DFT results

| compound | symmetry | case | method | remark | result |
|---|---|---|---|---|---|
| β-gallium sesquioxide | - | Na at the Ga position (Na_Ga), on Ga bonded to 6 O at 2.00 Å on average, magnetization 0 μB per cell at charge 0 and 1 μB per cell at charge -1 | HSE06 | a lower electronic state was found; one vibration describes it poorly; the host also self-traps holes; from an extrapolated curve; such barriers missed their lab check, and real ones can be far lower | Marcus capture barrier (hole capture at charge -1) 0.29 eV |
| bixbyite In2O3 | Ia-3 | interstitial N, net spin 1 μB at charge +4 and 0 μB at charge +3, in a metastable form at charge +3 | HSE06 | the same atoms are lower as another defect; the host also self-traps holes; from an extrapolated curve; such barriers missed their lab check, and real ones can be far lower | Marcus capture barrier (hole capture at charge +3) 0.24 eV |